Simulation summary

- Co(0001) with 4.8 F/nm² on the terrace, etch step *CoF + *F → CoF2(g) (the Co is an adatom, and takes F from the terrace), cell area 0.84 nm²: RPBE//r²SCAN+rVV10 (remark: not checked against measurements; the open-shell product is less sure) desorption energy of the gaseous product 1.63 eV